Task: estimate the PBE result for orthorhombic BaCrS<sub>2</sub> (space group Cmcm).
Answer: formation enthalpy -1.3 eV per atom

Task: estimate the r2SCAN+U result for tetragonal KO<sub>6</sub>PaU (space group P4/nmm).
Answer: formation enthalpy -3.3 eV per atom

Task: estimate the r2SCAN result for tetragonal BaO<sub>6</sub>PbTi<sub>2</sub> (space group P4mm).
Answer: formation enthalpy -3.0 eV per atom

Task: estimate the r2SCAN+rVV10 result for tetragonal AgLuSe<sub>2</sub> (space group P-42<sub>1</sub>m).
Answer: formation enthalpy -1.4 eV per atom

Q: What does r2SCAN+U give for orthorhombic Bi<sub>2</sub>Fe<sub>2</sub>O<sub>9</sub>Sr<sub>3</sub> (space group Aem2)?
A: The formation enthalpy is -2.2 eV per atom.

Task: estimate the HSE06 result for orthorhombic Ag<sub>2</sub>O<sub>2</sub>Pd (space group Immm).
Answer: formation enthalpy -0.2 eV per atom

Task: estimate the r2SCAN result for monoclinic Ca<sub>2</sub>Ir<sub>2</sub>PtSi (space group C2/m).
Answer: formation enthalpy -0.8 eV per atom

Task: estimate the r2SCAN+U result for RbFeCrF6 (space group I-4m2).
Answer: formation enthalpy -2.9 eV per atom

Q: What does r2SCAN+D4 give for triclinic C<sub>5</sub>H<sub>8</sub>O<sub>4</sub>Se<sub>2</sub> (space group P1)?
A: The formation enthalpy is -0.4 eV per atom.

Q: What does r2SCAN+rVV10 give for hexagonal STl (space group P-62m)?
A: The formation enthalpy is -0.3 eV per atom.
In experiments on STl (I4/mcm), the formation enthalpy is -52.72 kJ/mol (298 K).

Q: What does PBE give for Rb2SbCl6 (space group P4/mmm)?
A: The formation enthalpy is -1.4 eV per atom.

Task: estimate the r2SCAN result for TlBI4 (space group I41/amd).
Answer: formation enthalpy -0.3 eV per atom